DFT results

At the LDA level, the magnesium zinc oxide MgZn2O3 [P-3m1] (remark: doubtful: it includes the strain energy of another functional's geometry) shows an E_f of -2.07 eV per atom.

At the PBEsol level, SiPSe3 [P2_1/c] (remark: doubtful: it includes the strain energy of another functional's geometry) shows an E_f of 0.00 eV per atom.

According to PBEsol, YSb5O12 [R-3m] has an E_f of -1.70 eV per atom.

At the PBE level, MgZnSiO4 [Imma] (remark: doubtful: it includes the strain energy of another functional's geometry) shows an E_f of -2.33 eV per atom.

According to r²SCAN, the platinum germanide PtGe2 [I4/mmm] (remark: doubtful: it includes the strain energy of another functional's geometry) has an E_f of 0.13 eV per atom.

At the r²SCAN level, the indium copper aluminum oxide InCuAl2O4 [P-6m2] shows an E_f of -2.34 eV per atom.

At the SevenNet-l3i5 (machine-learned potential) level, La4N2Se3 [Pnnm] shows an E_f of -1.89 eV per atom.

According to PBE, ordered Sn0.5Si0.5O2 [Cmmm] (remark: doubtful: it includes the strain energy of another functional's geometry) has an E_f of -1.94 eV per atom.

At the PW91 level, Mg2AsH [P4/mmm] shows an E_f of -0.41 eV per atom.

At the SCAN level, InGaAlSb3 [P3m1] (remark: doubtful: it includes the strain energy of another functional's geometry) shows an E_f of -0.15 eV per atom.

According to PBEsol, the cobalt iridium silicide Co3IrSi4 [R3] has an E_f of -0.69 eV per atom.

According to PET-MAD-S 1.6+D3(BJ) (machine-learned potential), the thallium cesium scandium fluoride Tl2CsScF6 [I4/m] has an E_f of -3.11 eV per atom.

According to SevenNet-l3i5 (machine-learned potential), BiNbN2Cl2 [Cmmm] has an E_f of -0.42 eV per atom.

According to r2SCAN+D3(BJ), ordered Al0.5In0.5CuO2 [P-3m1] has an E_f of -1.70 eV per atom.

According to PBE, TiPtPd2Si4 [Pm] has an E_f of -0.49 eV per atom.

According to r²SCAN, rhodplumsite (Rh3Pb2S2) has an E_f of -0.47 eV per atom.